{"compound": "amorphous In-Ga-Zn-O (In:Ga:Zn = 4:2:3)", "system": "hydroxyl's O at interstitial H (charge +1)", "method": "LAK ΔSCF on r2SCAN geometries", "remark": "a learned potential made the glass; some sites aren't minima in HSE06; some sites include a lasting rearrangement of the glass", "O 1s ΔBE spread (1σ over 24 sites) [eV]": 0.37}
{"compound": "amorphous InGaZnO4 with a low mass density of 5.53 g cm⁻³", "system": "O atom (of those within 4 Å) whose 1s level changes most at an O vacancy (charge +2)", "method": "r2SCAN ΔSCF", "remark": "not checked against measurements; a learned potential made the glass; some sites include a lasting rearrangement of the glass", "O 1s ΔBE spread (1σ over 33 sites) [eV]": 0.57}